First-principles data

hybrid DFT (HSE06) run on LaCuOSe (lanthanum copper oxyselenide) (P4/nmm), at the r2SCAN geometry finished: calculated band gap = 2.7 eV; vs lab value: band gap = 2.8 eV (direct)